δ-tantalum nitride by WC -> DOS at the Fermi level 0.429 states/eV per atom, mean carrier speed at the Fermi energy 9.284 10⁵ m/s
CoPdZnIn (space group F$\bar{4}$3m), P = 4 GPa by DFT (PBEsol) (remark: doubtful) -> DOS at the Fermi level 0.888 states/eV per atom